[DFT-LDA] Sc₂O₃ (R-3c), Scᵢ⁰ defect, supercell size: 40 atoms (remark: doubtful): total magnetization of the cell = 0.000 μB, maximum spin magnetic moment on a single atom = 0.000 μB
[B3LYP] Al₅GaP₃As₃ (P3m1), S_P defect (site 1 of 3), 1-in-9 replacement (remark: doubtful): total magnetization of the cell = 0.500 μB, maximum spin magnetic moment on a single atom = 0.012 μB
[GGA-PBEsol] InNaSe₂ (R-3m), Ti_In defect, Ti doping level: 14.3% (remark: doubtful): total magnetization of the cell = 0.997 μB
[r²SCAN] GeSi₂N₄ (P2₁/m), O_N defect (site 3 of 4), 1-in-16 replacement: total magnetization of the cell = 1 μB, maximum spin magnetic moment on a single atom = 0.337 μB
[GGA-PBEsol] ordered BiSbSe₁.₅Te₁.₅, Br_Te defect (site 2 of 3) in a sheet, 1-in-6 replacement (remark: doubtful): total magnetization of the cell = 0.292 μB, maximum spin magnetic moment on a single atom = 0.020 μB
[GGA-PBE] alpha-ScHO2 (Pnma), neutral H vacancy, 32-atom cell: total magnetization of the cell = 1 μB
[GGA-PBEsol] TiO₂-II (Pbcn), Ga_Ti defect, Ga doping level: 12.5%: total magnetization of the cell = 0.928 μB, maximum spin magnetic moment on a single atom = 0.115 μB
[DFT-LDA] ordered Ga₀.₅Al₀.₅N (Pmn2₁), C_N defect (next to 3 Al and 1 Ga), 1-in-16 replacement: total magnetization of the cell = 1 μB, maximum spin magnetic moment on a single atom = 0.172 μB
[DFT-LDA] ordered Mg₀.₄Zn₀.₆O (Cm), V_Zn⁰ defect (site 2 of 3), supercell size: 30 atoms: total magnetization of the cell = 2 μB, maximum spin magnetic moment on a single atom = 0.316 μB
[PBEsol+D3(BJ)] ordered Cd₀.₂₅Zn₀.₇₅S₀.₇₅Se₀.₂₅ (Pm), Bi_Se defect, (001) biaxial strain ε_∥ = +1% (ordered-cell indexing), 1 of 4 sublattice sites (remark: doubtful: the moment doesn't fit the electron count, so bands are partly filled on this k-mesh): total magnetization of the cell = 0.852 μB, maximum spin magnetic moment on a single atom = 0.387 μB
[r²SCAN] Al₂Ga₅Sb₇ (Imm2), V_Al⁰ defect, supercell size: 28 atoms (remark: doubtful: the moment doesn't fit the electron count, so bands are partly filled on this k-mesh): total magnetization of the cell = 0.781 μB, maximum spin magnetic moment on a single atom = 0.105 μB
[GGA-PBE] ordered Mg₀.₅Cd₀.₂₅Zn₀.₂₅Te (P3m1), V_Cd⁰ defect, supercell size: 32 atoms (remark: doubtful): total magnetization of the cell = 0.203 μB, maximum spin magnetic moment on a single atom = 0.037 μB